Simulation summary

Sc substituting for In (6-fold site) in In5Se8 in I-4m2 (1 in 10) was studied in DFT (r2SCAN), where its lattice parameter a equals 7.926 Å, its unit-cell parameter c equals 11.22 Å, its avg. dopant–NN distance (6 neighbors) equals 2.727 Å and its relative change in volume per atom equals -1.068 %.
The (111) facet of cubic Mg₂RuH₆ in Fm3̄m (7.6 Å film) was studied in BLYP, where its CBM depth below vacuum equals 1.84 eV.
Ir3Rh15Al16Ga2 in P1 (middle pair) was studied in r²SCAN+SOC, where its near-Fermi-level density of states (DOS, window half-width ≈ 0.4 eV) equals 0.331 states/eV per atom.
Within optPBE-vdW, monoclinic La₃IrPt in C2/m is found to have a near-Fermi-level density of states (DOS, window half-width ≈ 0.2 eV) of 0.697 states/eV per atom.
The (110) surface of Ca5S4Se in C2/m (7.6 Å film) was studied in HSE12s, where its VBM depth below vacuum equals 5.19 eV.
Within DFT (PBEsol), a neutral H interstitial in Sr3Fe2O4Cl2 in I4/mmm (33-atom cell) is found to have a near-Fermi-level density of states (DOS, window half-width ≈ 0.4 eV) of 0.334 states/eV per atom, a spin polarization ratio near the Fermi energy of -75.06 %, a net magnetic moment of the simulation cell (spin only) of 18.48 μB and a highest spin magnetic moment among all atomic sites of 2.936 μB.
A sheet of In2Te3 in P1 (3 layers) was studied in rVV10 (remark: doubtful), where its E_vac − EF equals 5.32 eV.
Within OFR2, the neutral V_Ru defect in tetragonal Ti₂MoRu in P4/mmm (32-atom cell) is found to have a near-Fermi-level density of states (DOS, window half-width ≈ 0.4 eV) of 0.975 states/eV per atom.
cubic Cr₆InSi in Pm3̄ was studied in DFT (LDA), where its near-Fermi-level density of states (DOS, window half-width ≈ 0.4 eV) equals 0.714 states/eV per atom.
Within DFT (LDA), tetragonal HfCrAl₆ in P4/mmm is found to have a near-Fermi-level density of states (DOS, window half-width ≈ 0.4 eV) of 0.472 states/eV per atom, a spin polarization ratio near the Fermi energy of 10.19 % and a highest spin magnetic moment among all atomic sites of 1.737 μB.
Within hybrid DFT (HSE06), tetragonal Nb₂Co₂SiGe in P4̄m2 is found to have a crystallographic density Dx of 7.657 g cm⁻³, a mean nearest-neighbor separation of 2.419 Å, an average distance from Ge to its 4 nearest neighbors of 2.439 Å and an average distance from Si to its 4 nearest neighbors of 2.409 Å.
Within HSE06@PBE, a neutral H interstitial in YLuTa2O8 in C2 (24-atom cell) is found to have a calculated max. energy gap near EF of 4.511 eV, a calculated HOMO-LUMO gap of 1.115 eV, a net magnetic moment of the simulation cell (spin only) of 1 μB and a highest spin magnetic moment among all atomic sites of 0.418 μB.
Within SCAN, monoclinic K₂Li₂RhO₄ in C2/m (remark: doubtful: it includes the strain energy of another functional's geometry) is found to have a formation enthalpy of -1.61 eV/atom.
Within DFT (PBEsol), tetragonal Cu₂AgAl₃ in P4/mmm is found to have an atomic volume of 14.1 Å3/atom.
rock-salt TiC in Fm-3m was studied in DFT (r2SCAN), where its lattice parameter a equals 4.328 Å. Experiment gives it a = 4.329 Å (NaCl (B1) type, stoichiometric composition).
Within BEEF-vdW, the (010) surface of NiAsS in Pca21 (11.2 Å film) is found to have an E_vac − EF of 5.07 eV.
trigonal Ag₂Al₇ in P3̄1m was studied in SevenNet-0 (machine-learned potential), where its formation enthalpy equals 0.00 eV/atom.
Nb substituting for Cu in Ba2CuO3 in Immm (1 in 5) was studied in rev-vdW-DF2, where its near-Fermi-level density of states (DOS, window half-width ≈ 0.4 eV) equals 0.165 states/eV per atom.
Within MACE-MPA-0 (machine-learned potential), trigonal CrWCN in P3m1 is found to have a lowest zone-centre optic mode frequency (negative when imaginary) of 133.4 cm^-1.
The neutral Co_Al defect (11-fold site) in tetragonal NbCoAl₅ in P4/mmm (28-atom cell, from the pure elements) was studied in hybrid DFT (HSE06) (remark: doubtful: it includes the strain energy of another functional's geometry), where its ΔEf equals 0.36 eV.
The neutral Ga_Ag defect in tetragonal AgInGa₂ in P4/mmm (32-atom cell, from the pure elements) was studied in r²SCAN+D3(BJ), where its ΔEf equals 0.05 eV.
Within DFT (LDA), the (100) surface of RbNaSe in P4/nmm (12.0 Å film) is found to have a VBM depth below vacuum of 3.90 eV.
trigonal RbGaBiH in P3m1 was studied in DFT (PBEsol), where its compression modulus equals 23 GPa.
The Sb_Se defect (next to 3 Hf) in trigonal HfZrSe₂Te₂ in P3̄m1 (1 in 16) was studied in HSE06+D3(BJ) (remark: doubtful: it includes the strain energy of another functional's geometry), where its substitutional energy equals 2.45 eV.
monoclinic Ga₄AlIn₅P₄Sb₆ in Cm was studied in DFT (r2SCAN), where its formation enthalpy equals -0.28 eV/atom.
TiAl3Co2Cu4 in Amm2 was studied in MACE-MPA-0 (machine-learned potential), where its polycrystalline shear wave velocity equals 3.160 km s⁻¹ and its θD^el equals 452.9 K.
Co substituting for Rh (9-fold site) in Rh2Al5 in P63/mmc (1 in 8) was studied in AM05 (remark: doubtful: it includes the strain energy of another functional's geometry), where its substitutional energy equals 0.68 eV.
Within DFT (PBEsol), monoclinic In₃Al₂P₅ in C2 is found to have an atomic volume of 23.2 Å3/atom.
Within DFT (PBEsol), the neutral Nᵢ defect in hexagonal MgAg₆Al in P6̄m2 (24-atom cell, from the pure elements) is found to have a ΔEf of 1.17 eV.
Within DFT (PBEsol), the Br_Se defect (site 3 of 3) in monoclinic antimony selenide in P2₁/m (1 in 24) (remark: doubtful) is found to have a substitutional energy of -0.44 eV.
Within HSE06+D3(BJ), Te substituting for S (site 6 of 6) in HfTiS3Se in Cm (1 in 18) is found to have a calculated max. energy gap near EF of 0.817 eV and a calculated HOMO-LUMO gap of 0.817 eV.
Within hybrid DFT (HSE06), the (110) facet of tetragonal La₅AgIn₄ in P4/mmm (5.2 Å film) (remark: doubtful: it includes the strain energy of another functional's geometry) is found to have an E_surf of 0.74 J m-2.